* CoRu (R-3m), at the lattice parameters of CoFe: PBE density of states within about 0.2 eV of the Fermi level 1.138 states/eV per atom, mean Fermi velocity 4.774 10⁵ m/s, largest spin moment on one atom 0.000 μB
* Mn2BiBr (P3m1): PBE (remark: doubtful) energy of formation 0.2 eV/atom
* Cu2CdSnO4 (P4mm): PBE density of states within about 0.2 eV of the Fermi level 0.313 states/eV per atom, spin polarisation near the Fermi level -7.01 %
* Rb3NbTe4 (I-42m): MACE-MPA-0+D3(BJ) (machine-learned potential) energy of formation -0.6 eV/atom